DFT results

DFT (PBE) predicts that Sn2Ge2SeS2Te (Pm) (ordering with Pm symmetry, 44% of pairs unlike) (remark: doubtful: it includes the strain energy of another functional's geometry) has an energy measured from that of the Pm ordering with an unlike-pair fraction of 67% of 3.481 meV atom⁻¹.